Computed values

## Sr4Mg2Sb2S3 [P-3m1]
r2SCAN+rVV10 results
theoretical density: 3.92 g cm⁻³
energy above the lowest-energy combination of other phases: 46 meV atom⁻¹
cohesive energy: 4.12 eV atom⁻¹

## PtGe5As2 [P-1]
r2SCAN+rVV10 results
theoretical density: 7.29 g cm⁻³
energy above the lowest-energy combination of other phases: 80 meV atom⁻¹
cohesive energy: 4.21 eV atom⁻¹

## SrHgS2 [Pnnm]
DFT-r2SCAN results
theoretical density: 5.18 g cm⁻³
energy above the lowest-energy combination of other phases: -16 meV atom⁻¹
cohesive energy: 3.41 eV atom⁻¹

## PbBi2Sc2SnO12 [Cmm2]
r2SCAN+rVV10 results
theoretical density: 7.37 g cm⁻³
energy above the lowest-energy combination of other phases: 23 meV atom⁻¹
cohesive energy: 4.98 eV atom⁻¹

## Hf3C2N [P-3m1]
DFT-r2SCAN results
theoretical density: 13.00 g cm⁻³
energy above the lowest-energy combination of other phases: 7 meV atom⁻¹
cohesive energy: 7.99 eV atom⁻¹
electronic density of states at the Fermi level N(E_F): 0.15 per eV per atom

## YRu2Zn20 [Fd-3m]
DFT-r2SCAN results
theoretical density: 7.64 g cm⁻³
energy above the lowest-energy combination of other phases: 8 meV atom⁻¹
cohesive energy: 2.21 eV atom⁻¹
electronic density of states at the Fermi level N(E_F): 0.30 per eV per atom

## La9C48O8 [P-3m1]
r2SCAN+rVV10 results
theoretical density: 4.14 g cm⁻³
energy above the lowest-energy combination of other phases: 36 meV atom⁻¹
cohesive energy: 7.43 eV atom⁻¹
electronic density of states at the Fermi level N(E_F): 0.32 per eV per atom

## Ir10BeZn9 [Cm]
DFT-r2SCAN results
theoretical density: 15.32 g cm⁻³
energy above the lowest-energy combination of other phases: 29 meV atom⁻¹
cohesive energy: 4.64 eV atom⁻¹
electronic density of states at the Fermi level N(E_F): 0.25 per eV per atom

## Y2ReO6 [P42/mnm]
DFT-r2SCAN results
theoretical density: 6.28 g cm⁻³
energy above the lowest-energy combination of other phases: 92 meV atom⁻¹
cohesive energy: 6.54 eV atom⁻¹

## Co3Ir3Al2 [P4/mmm]
DFT-r2SCAN results
theoretical density: 13.22 g cm⁻³
energy above the lowest-energy combination of other phases: 30 meV atom⁻¹
cohesive energy: 5.83 eV atom⁻¹
electronic density of states at the Fermi level N(E_F): 0.46 per eV per atom

## ZnAl2GeAs4 [Cmc21]
DFT-r2SCAN results
theoretical density: 4.49 g cm⁻³
cohesive energy: 3.40 eV atom⁻¹

## BaNiCu4 [P-6m2]
DFT-r2SCAN results
theoretical density: 7.74 g cm⁻³
energy above the lowest-energy combination of other phases: 67 meV atom⁻¹
cohesive energy: 3.66 eV atom⁻¹
electronic density of states at the Fermi level N(E_F): 0.40 per eV per atom